First-principles data

compound & case & theory & remark & result \\
\hline
free-standing ZrO$_{2}$ slab (parent phase: monoclinic P21/c, orientation: (001), cation layers: 6) & double-sided HCl adsorption, 2 per side per 27 Å² cell & one-shot HSE06 on r²SCAN+rVV10 orbitals and geometries & not checked against measurements; sensitive to the arrangement of H; the k-mesh can miss a band edge & electron affinity (from the bulk band edge, mean of both faces) 4.42 eV \\
a free-standing (101) film of 5 cation layers cut from non-polar orthorhombic (Pbcn) Hf0.5Zr0.5O2 & indexed on a 4.9 × 5.7 × 5.2 Å cell, Hf and Zr in alternate planes, bare & one-shot HSE06 on r²SCAN+rVV10 orbitals and geometries & not checked against measurements; it may have no barrier to the lower form; only metastable; the k-mesh can miss a band edge & electron affinity (from the bulk band edge, face with the higher vacuum level) 1.33 eV; electron affinity (from the bulk band edge, face with the lower vacuum level) 0.96 eV \\
free-standing (100)-oriented film of polar orthorhombic HfO$_{2}$ (Pmn21, 12 cation layers thick) & 3.4 x 5.1 x 3.8 Å reference cell for hkl, uncovered surfaces & one-shot HSE06 on r²SCAN+rVV10 orbitals and geometries & not checked against measurements; the k-mesh can miss a band edge & electron affinity (from the bulk band edge, mean of both faces) 0.98 eV \\